DFT-r2SCAN run on TiPdCuZn (F4̄3m) finished: volume = 14.0 Å³ per atom
DFT-r2SCAN run on GaPO₄·H₂O (C2/c) finished: volume = 9.3 Å³ per atom